Simulation summary

Formula; Space group; Case; Theory; Result
RuO₂ (ruthenia); P4₂/mnm, No. 136; -; HSE06; "electronic density of states near the Fermi level (within about 0.4 eV) 0.226 states/eV per atom; Voigt–Reuss–Hill shear modulus 125.0 GPa; isotropic Young's modulus in the Voigt–Reuss–Hill (VRH) scheme 329.5 GPa; second-order elastic constant C11 362.3 GPa; second-order elastic constant C12 282.4 GPa; second-order elastic constant C13 214.1 GPa"
VRh₂Ga; P4/mmm, No. 123; Rh-site Au, substitution level 1/16; r2SCAN; electronic density of states near the Fermi level (within about 0.4 eV) 0.599 states/eV per atom
YNi2In; P63/mmc; -; PBEsol; electronic density of states near the Fermi level (within about 0.4 eV) 0.681 states/eV per atom
PdBiTe; P213; neutral H interstitial, 24-atom cell; r2SCAN; electronic density of states near the Fermi level (within about 0.4 eV) 0.399 states/eV per atom
Ni₂Pt₂AlSi₇; Fmm2, No. 42; -; LDA; electronic density of states near the Fermi level (within about 0.4 eV) 0.221 states/eV per atom
Mo3Al8; C2/m; Ag substituting for Al (site 4 of 4), 1 in 24; r2SCAN; electronic density of states near the Fermi level (within about 0.4 eV) 0.287 states/eV per atom
Ni₃P (trinickel phosphide); P1, No. 1; P-site Cl, substitution level 1/8; PBEsol; electronic density of states near the Fermi level (within about 0.4 eV) 0.705 states/eV per atom
Sr2Au3Ag; Cm; neutral Sr vacancy (site 2 of 2), 24-atom cell; r2SCAN+SOC; electronic density of states near the Fermi level (within about 0.4 eV) 0.292 states/eV per atom
Pt₂GeSi₂; P1̄, No. 2; neutral Pt-site vacancy (9-fold site), calculated in a cell of 30 atoms; r2SCAN+D3(BJ); electronic density of states near the Fermi level (within about 0.4 eV) 0.322 states/eV per atom
AuCu; Pm-3m; Pt substituting for Au, 1 in 16; HSEsol; electronic density of states near the Fermi level (within about 0.4 eV) 0.222 states/eV per atom
La₂Rh₄InSn₃; P4̄m2, No. 115; -; PBEsol; electronic density of states near the Fermi level (within about 0.4 eV) 0.704 states/eV per atom
Ga3Al3N4As2; P3m1; neutral N vacancy (site 4 of 4), 36-atom cell; PBEsol; electronic density of states near the Fermi level (within about 0.4 eV) 0.215 states/eV per atom